Calculated properties

compound  space group  measured  functional  remark  result
β-tricalcium dinitride  -  Ca3N2 (hexagonal): formation enthalpy -432 kJ/mol  r2SCAN  -  formation energy -0.94 eV/atom
V3MoO6  Ia-3  -  r2SCAN+U  the magnetic order is undecided  magnetization M 0.15 μB per atom